Computed values

| Formula | Case | Theory | Remark | Result |
|---|---|---|---|---|
| oxygen interstitial (O_i) in the vicinity of the monolayer MoS₂/a-SiO₂ interface | 0.2 Å into the monolayer MoS2 from interface 1, bonded to 1 S at charge 0, bonded to 1 S at charge -2 | HSE06+D3(BJ) | one site in one model; one charge is only metastable; includes a wider rearrangement of the stack; not converged with the cell's size; a charge may be bound only by the small cell; this method missed its lab check | thermodynamic charge transition level ε(-1/-2) relative to the valence band maximum of monolayer MoS₂ 2.39 eV; E_C − ε(-1/-2) for monolayer MoS₂ -0.27 eV; E_t − E_v (-1/-2), a-SiO₂ 5.08 eV; E_C − E_t (-1/-2, a-SiO₂) 2.39 eV |
| hydrogen interstitial (H_i) in the vicinity of the monolayer MoS₂/a-HfO₂ interface | site in a-HfO₂ at 0.5 Å from interface no. 2, bound to 1 O in the +1 state and to 1 Hf in the -1 state | HISS | one site in one model; one charge is only metastable; the same calculation in HSE06 missed its lab check | thermodynamic charge transition level ε(+1/-1) relative to the valence band maximum of monolayer MoS₂ 3.34 eV |